Simulation summary

When a Si dangling bond (backed by three N) near the interface of SiO2 on Si3N4 (6.8 Å from interface 1 on the amorphous Si3N4 side) is calculated with HSE06 (remark: one site in one model; a metastable level; the glass itself may hold the carrier; a nearby site is lower; a lower state of another sort isn't counted; this method missed its lab check; includes rebonding), the unrelaxed trap level (0 → +1, initial-state geometry) above the valence band top of amorphous Si3N4 is 0.87 eV, the ionic relaxation energy in charge state +1 after a vertical transition from charge state 0 is 2.79 eV and the configuration-coordinate difference ΔQ between the +1 and 0 charge states is 5.9 amu^½ Å.